DFT (r2SCAN) run on Y6Mg5Al (Cmmm) finished: nearest neighbours (Y–Al) = 3.18 Å, nearest neighbours (Y–Mg) = 3.24 Å
r2SCAN+U run on Li4Mn3Fe3Te2O16 (Cm) finished: nearest neighbours (Li–O) = 1.82 Å, nearest neighbours (Mn–O) = 1.88 Å, nearest neighbours (Fe–O) = 1.92 Å, nearest neighbours (Te–O) = 1.92 Å
DFT (r2SCAN) run on Cs3Pb4F12 (Im-3m) finished: nearest neighbours (Pb–F) = 2.38 Å, nearest neighbours (Cs–F) = 3.20 Å
r2SCAN+rVV10 run on Na2InGa3I6 (C2/m) finished: nearest neighbours (Ga–I) = 3.13 Å, nearest neighbours (Na–I) = 3.18 Å, nearest neighbours (In–I) = 3.37 Å
r2SCAN+rVV10 run on LiInTeS (Cc) finished: nearest neighbours (Li–S) = 2.42 Å, nearest neighbours (In–S) = 2.50 Å, nearest neighbours (Li–Te) = 2.75 Å
DFT (r2SCAN) run on HfZrAuN (Cmcm) finished: nearest neighbours (Hf–N) = 2.22 Å, nearest neighbours (Zr–N) = 2.28 Å, nearest neighbours (Au–Au) = 2.77 Å
DFT (r2SCAN) run on Y2ScHfN4 (P2/m) finished: nearest neighbours (Hf–N) = 2.26 Å, nearest neighbours (Sc–N) = 2.30 Å, nearest neighbours (Y–N) = 2.39 Å
DFT (r2SCAN) run on Ti2PdAu (P4/mmm) finished: nearest neighbours (Ti–Pd) = 2.78 Å, nearest neighbours (Ti–Au) = 2.87 Å
DFT (r2SCAN) run on La4MgGa (Pm) finished: nearest neighbours (La–La) = 3.18 Å, nearest neighbours (La–Ga) = 3.23 Å, nearest neighbours (La–Mg) = 3.46 Å
DFT (r2SCAN) run on V5Ni4Pd (P4/mmm) finished: nearest neighbours (V–Ni) = 2.55 Å, nearest neighbours (Ni–Ni) = 2.56 Å, nearest neighbours (Pd–Pd) = 2.56 Å, nearest neighbours (V–V) = 2.56 Å
DFT (r2SCAN) run on Ti3O5(SeO3) (P1) finished: nearest neighbours (Se–O) = 1.68 Å, nearest neighbours (Ti–O) = 1.78 Å
r2SCAN+rVV10 run on RbMnThSe3 (Cmcm) finished: nearest neighbours (Mn–Se) = 2.51 Å, nearest neighbours (Th–Se) = 2.91 Å, nearest neighbours (Rb–Se) = 3.42 Å
r2SCAN+rVV10 run on RbTl5Cl6 (C2/m) finished: nearest neighbours (Tl–Cl) = 3.17 Å, nearest neighbours (Rb–Cl) = 3.21 Å
r2SCAN+rVV10 run on Rb2Li2TiS4 (P42/mcm) finished: nearest neighbours (Ti–S) = 2.26 Å, nearest neighbours (Li–S) = 2.44 Å, nearest neighbours (Rb–S) = 3.50 Å
r2SCAN+U+rVV10 run on Tl3Mn2Cl2F5 (I4/mmm) finished: nearest neighbours (Mn–F) = 2.08 Å, nearest neighbours (Mn–Cl) = 2.56 Å, nearest neighbours (Tl–F) = 2.96 Å
DFT (r2SCAN) run on Sc8Te (I4/mmm) finished: nearest neighbours (Sc–Sc) = 3.16 Å, nearest neighbours (Sc–Te) = 3.18 Å
DFT (r2SCAN) run on Li2Cu2ThSe4 (C2/m) finished: nearest neighbours (Cu–Se) = 2.46 Å, nearest neighbours (Li–Se) = 2.66 Å, nearest neighbours (Th–Se) = 2.90 Å
DFT (r2SCAN) run on Ba2(O2)F6 (P-1) finished: nearest neighbours (O–O) = 1.15 Å, nearest neighbours (F–F) = 1.95 Å, nearest neighbours (O–F) = 2.05 Å, nearest neighbours (Ba–F) = 2.60 Å
DFT (r2SCAN) run on LaAu3Al7 (R-3c) finished: nearest neighbours (Au–Al) = 2.59 Å, nearest neighbours (La–Au) = 3.29 Å
DFT (r2SCAN) run on CaAu6Al3 (P1) finished: nearest neighbours (Au–Al) = 2.48 Å, nearest neighbours (Ca–Au) = 3.04 Å
r2SCAN+rVV10 run on Sr3Zn2Bi4 (C2/m) finished: nearest neighbours (Zn–Bi) = 2.84 Å, nearest neighbours (Sr–Bi) = 3.26 Å
r2SCAN+rVV10 run on Tl4SnSe3 (I4/mcm) finished: nearest neighbours (Tl–Se) = 2.96 Å, nearest neighbours (Sn–Se) = 3.13 Å
DFT (r2SCAN) run on CoNi2InB (P4/mmm) finished: nearest neighbours (Co–B) = 1.93 Å, nearest neighbours (Ni–B) = 1.94 Å, nearest neighbours (Ni–In) = 2.74 Å
DFT (r2SCAN) run on BaNdZn3GaO7 (P63mc) finished: nearest neighbours (Ga–O) = 1.84 Å, nearest neighbours (Zn–O) = 1.92 Å, nearest neighbours (Nd–O) = 2.35 Å, nearest neighbours (Ba–O) = 2.75 Å
DFT (r2SCAN) run on Mo2Ni3Pt4 (C2/m) finished: nearest neighbours (Mo–Ni) = 2.56 Å, nearest neighbours (Ni–Pt) = 2.58 Å, nearest neighbours (Pt–Pt) = 2.67 Å
DFT (r2SCAN) run on LaAsO3 (P21/c) finished: nearest neighbours (As–O) = 1.75 Å, nearest neighbours (La–O) = 2.42 Å
r2SCAN+U run on CaFeV(P2O7)2 (P1) finished: nearest neighbours (P–O) = 1.49 Å, nearest neighbours (Fe–O) = 1.93 Å, nearest neighbours (V–O) = 1.96 Å, nearest neighbours (Ca–O) = 2.30 Å
r2SCAN+rVV10 run on Sr2CdSnCl8 (P2/m) finished: nearest neighbours (Cd–Cl) = 2.63 Å, nearest neighbours (Sn–Cl) = 2.79 Å, nearest neighbours (Sr–Cl) = 2.86 Å
r2SCAN+U+rVV10 run on CaMn5Br12 (C2/m) finished: nearest neighbours (Mn–Br) = 2.70 Å, nearest neighbours (Ca–Br) = 2.85 Å
r2SCAN+rVV10 run on TbTeI (Pmmn) finished: nearest neighbours (Tb–I) = 3.04 Å, nearest neighbours (Tb–Te) = 3.06 Å
r2SCAN+U run on Mn7Sb(PO4)12 (P1) finished: nearest neighbours (P–O) = 1.51 Å, nearest neighbours (Mn–O) = 1.85 Å, nearest neighbours (Sb–O) = 1.93 Å
DFT (r2SCAN) run on Ag2In2SnS6 (C2/m) finished: nearest neighbours (Ag–S) = 2.54 Å, nearest neighbours (Sn–S) = 2.57 Å, nearest neighbours (In–S) = 2.60 Å